Calculated properties

PET-MAD-S 1.6 (machine-learned potential) predicts that cubic Na₄BrF₃ [Pm3̄m] has a mean atomic volume of 16.8 Å³/atom. PBEsol gives orthorhombic La₂Ti₂O₇ [Cmc2₁] a unit-cell edge length a of 3.892 Å, a b of 25.43 Å and a unit-cell edge length c of 5.529 Å. rSCAN predicts that the rhombohedral Al₃BAs₄ (112̄0) surface [R3m] (9.6 Å thick) has a theoretical E_g^dir of 0.881 eV. PBEsol predicts that a neutral H interstitial in ZrTa2C3 [P-3m1] (24-atom cell, from the pure elements) has an E_form of 1.39 eV. PBE predicts that the neutral Ta vacancy (6-fold site) in hexagonal Ta₂NbN₃ [P6̄] (36 atoms/cell) has a density of states within about 0.4 eV of the Fermi energy of 0.199 states/eV per atom. PBEsol predicts that a neutral interstitial H atom in monoclinic SnGe₄SiN₈ [Pm] (vs. pure elements, 28 atoms/cell) has an E_form of 0.94 eV. PBE predicts that the neutral Si vacancy in rhombohedral Hf₃Si₃N₈ [R3] (28 atoms/cell) has a mean radial displacement of the defect's first coordination shell (positive outward) of 0.480 Å and a maximum change in position of a host atom of 1.027 Å. MACE-MPA-0 (machine-learned potential) gives monoclinic NiCu [C2/m] a mean atomic volume of 11.4 Å³/atom. PBE+D3(BJ) gives a sheet of 1T-HfSe2 [P-3m1] (4 layers) a mean NN distance of 2.671 Å, a thickness d from the bottommost to the topmost atom of 21.44 Å and an average spacing between adjacent layers of 6.086 Å. PBEsol gives the tetragonal CaC₂ (001) surface [I4/mmm] (9.5 Å thick) an E_vac − E_CBM of 4.51 eV. vdW-DF-cx gives monoclinic HfZr₂S₂Se₂Te₂ [C2] (remark: doubtful: it includes the strain energy of another functional's geometry) an E_form of -1.29 eV per atom. LDA gives monoclinic SnGe₂O₆ [C2] (remark: doubtful: it includes the strain energy of another functional's geometry) a ΔE_mix vs. P3221 GeO₂ and P3221 SnO₂ of -5.889 meV atom⁻¹.